r²SCAN on HSE06 geometries run on hafnium silicate (I4₁/amd), H–Ti complex (Hᵢ–Ti(Hf)), charge 0, spin 1/2, about C1 symmetry, nucleus: Si with 4 O at 1.60 to 1.69 Å, 3.86 Å from the atom with the most spin (remark: the isotropic part lacks core polarization) finished: ²⁹Si a_iso = -2.09 MHz, ²⁹Si dipolar hyperfine coupling T (A∥ = a_iso + 2T) = -0.36 MHz
r²SCAN ΔSCF run on α-alumina, La–Ga complex (La(Al)–Ga(Al)), charge 0, atom: O with 2 Al at 1.84 to 1.94 Å, 1 Ga at 1.88 Å and 1 La at 2.46 Å, 1.9 Å from the defect (remark: such values missed their lab check) finished: O 1s core-electron binding energy shift (ΔCEBE) relative to the pristine lattice = -0.54 eV, initial-state O 1s binding-energy shift with respect to the pristine crystal = -0.19 eV, final-state relaxation contribution to the O 1s BE shift from the perfect-lattice value = -0.35 eV
r²SCAN run on amorphous mixed oxide of indium, gallium and zinc in the atomic proportions 3:1:1, O atom (bonded to 1 In, 1 Ga and 1 Zn; 2.96 Å from the defect) at an O vacancy (charge +2; the missing O was bonded to 1 In, 1 Ga and 1 Zn; nearest metals In at 2.1 Å, Ga at 2.1 Å, Zn at 2.4 Å, In at 3.2 Å and Ga at 3.3 Å) (remark: not checked against measurements; a learned potential made the glass; without the cell's charged background, about 0.2 eV higher per unit of positive charge; with the core hole its sign may differ) finished: initial-state O 1s core-level binding energy shift relative to the O average in the defect-free film = -0.16 eV, defect-induced initial-state shift in the O 1s binding energy of the same atom = 0.05 eV
DFT-LDA run on BaTiO₃ (perovskite, 8 f.u. cell, 4 Pb in place of Ba), one quasi-random cell, stress-free, space group P42mc, pseudocubic axes a ≤ b ≤ c (remark: not checked against measurements; includes local shifts around the defects) finished: average polar displacement of Ti along a = 0.000 Å, average b-axis polar displacement of titanium atoms = 0.000 Å, avg. Ti polar shift ∥ c = 0.193 Å
r²SCAN on r²SCAN+rVV10 geometries run on bare InP(110) surface, In atom (in C2H6In; bonded to 2 C, and to 2 P of the surface) of the adsorbed product of the step InMe3 → InMe2* + Me*, coverage 0.68 per nm² (remark: the product may have lower forms) finished: ground-state Bader charge of In = 1.14 e, net Bader charge of the core-ionized indium atom, core-hole charge included = 1.36 e, increase in the adsorbate's Bader electron population with the core hole (an overestimate of the charge transfer) = 0.50
r²SCAN ΔSCF run on amorphous ternary oxide containing gallium and zinc in a mole ratio of 1 to 2, O atom (neighbours Zn at 1.97 Å (which has 4 O), Zn at 1.97 Å (4 O), Zn at 1.98 Å (4 O), Zn at 2.25 Å (4 O); 2.31 Å from the defect) at an O vacancy (charge 0; the missing O was bonded to 4 Zn; nearest metals Zn at 1.7 Å, Zn at 1.8 Å, Zn at 2.0 Å, Zn at 3.1 Å and Zn at 3.3 Å) (remark: not checked against measurements; a learned potential made the glass) finished: O 1s BE shift vs. mean O BE of the defect-free film = -0.73 eV
GGA-PBEsol run on lone W adatom at a step of Ta(110) whose edge runs along a close-packed row (remark: the same calculation in r2SCAN+rVV10 missed its lab check on metal adatoms) finished: adsorption energy at the base of the step, with respect to an isolated atom (negative means binding) = -8.283 eV
r²SCAN run on amorphous-phase Ga₂O₃, O atom (bonded to 3 Ga; 3.69 Å from the defect) at an O vacancy (charge 0; the missing O was bonded to 3 Ga; nearest metals Ga at 1.5 Å, Ga at 1.6 Å, Ga at 2.1 Å, Ga at 3.2 Å and Ga at 3.4 Å) (remark: such values missed their lab check; a learned potential made the glass) finished: electric quadrupole coupling constant C_Q of the O-17 nucleus = 6.66 MHz, asymmetry parameter η of the electric field gradient tensor = 0.22
r²SCAN+rVV10 run on Au(111) + 10.3 O/nm² (adsorbed on the bare surface), 0.87 nm² cell (remark: a rebuilt layer, which a real surface needn't reach) finished: back-bond scission count per cell = 34
rev-vdW-DF2 run on Ni(CO)₄ on Al/Ni-terminated NiAl(110) with 5.3 preadsorbed CH₃ per nm², 0.94 nm² cell finished: shortest Ni(adsorbate)–Ni(surface) bond length = 2.52 Å, minimum adsorbate–surface Ni–Al distance = 2.67 Å, minimum adsorbate–surface C–Ni distance = 1.79 Å, longest Ni-C bond length in the adsorbate = 2.16 Å, longest C-O bond length in the adsorbate = 1.18 Å
transition-state theory with Eckart tunneling on ωB97M-V//ωB97X-D3(BJ) run on gas-phase abstraction Ru(cod)(CO)3 + H → Ru(cyclo[CH2CH2CHCHCH2CHCHCH])(CO)3 + H2, cod: 1,5-cyclooctadiene (remark: not checked against measurements) finished: log10 of the per-collision reaction probability at 100 °C in the high-pressure limit = -4.2, log10 of the per-collision reaction probability at 200 °C in the high-pressure limit = -3.8, log10 of the per-collision reaction probability at 300 °C in the high-pressure limit = -3.6, log10 of the per-collision reaction probability at 400 °C in the high-pressure limit = -3.3
B2GP-PLYP-D3(BJ)//ωB97X-D3(BJ) run on gaseous Co(iPr-amd)2, name: bis(N,N'-diisopropylacetamidinato)cobalt (remark: not checked against measurements; the double hybrid and the other functionals disagree; spin-contaminated; an electronic state is unsure; the ion is at best metastable) finished: AEA = -1.03 eV, negative-ion vertical detachment energy = -0.37 eV
rev-vdW-DF2 run on bare wurtzite ZnO(101̄0), ordered monolayer of the phosphonic acid C12H11O3P (R-PO(OH)2 → RPO3H* + H*, R = biphenyl-4-yl, H* on a surface anion), 2.39 molecules per nm², 2 per cell (remark: not checked against measurements; protons moved, so the layer isn't quite the equation's product) finished: reaction energy per molecule relative to the uncoated surface and gas-phase molecules (negative = favorable) = -3.77 eV, areal reaction energy ΔE/A (uncoated surface and gas as reference, ΔE < 0 favorable) = -9.0 eV/nm²
r²SCAN-D4/SMD//B3LYP-D4 run on splitting of the Si–Si bond of the SiGe model cluster Si(OH)₃-Si(SiH₃)₂GeH₃ in water with HF₂⁻ as the etching species, 3 further explicit waters, etchant at 1 mol/L, associative path (remark: this method missed its lab check; the change with temperature is unreliable) finished: log10 of the Eyring rate constant per bond (s⁻¹) at 80 °C and 1 M etchant = 6.4
PBEsol ΔSCF on r²SCAN+rVV10 geometries run on bare Cu(111) surface, C atom (bonded to 3 H and N; one of 4 alike) of intact adsorbed Mo(NtBu)2(NMe2)2, coverage 0.67 per nm² (remark: its lab check passed, but had no case like this) finished: C 1s BE (vs. EF, one-point calibration to experiment) = 285.41 eV
ωB97X-D3(BJ) run on reactant complex of the gas-phase ligand exchange MoH2(EtCp)2 + Al(CH3)3 → MoH(EtCp)2(CH3) + AlH(CH3)2, singlet finished: Al-H bond distance (bond that forms during the reaction) = 1.84 Å, Al-H Mayer bond order (bond formed by the reaction) = 0.23